r²SCAN (VASP) run on Al3 Sc1 (space group Pm-3m), scandium on an aluminum site at a coherent twin boundary (CTB) on (111), twinned by reflection finished: magnetic moment of Sc (far from the fault) = 0.13 μB